Formula & Space group & System & Theory & Calculated band gap [eV] \\
\hline
orthorhombic copper gold indium antimonide (Cu2Au2InSb) & Imm2, No. 44 & - & TASK & 0.0 \\
tetragonal MgTi intermetallic & P4/nmm, No. 129 & (101) surface, slab thickness = 10.9 Å & SCAN+rVV10 & 0.0 \\